r²SCAN+rVV10 gives the Au(100) surface carrying 17.8 adsorbed sulfur atoms per nm², with no termination before adsorption (periodic surface cell, 1.34 nm² in area) (remark: a rebuilt layer, which a real surface needn't reach; from a provisional projection) a pre-modification mean ICOHP of the Au-Au back bonds that survive, at surface Au that becomes bonded to 1 added S of -0.67 eV and an average back-bond ICOHP to Au after surface modification (unbroken bonds, surface Au with 1 added S) of -0.66 eV.